orthorhombic In2Al2NAs3 (Pmm2, orthorhombic), +2% uniaxial deformation along [001] by MACE-MPA-0 (machine-learned potential) → E(ε) − E(0) 1.325 meV per atom, uniaxial stress (tension positive) 0.946 GPa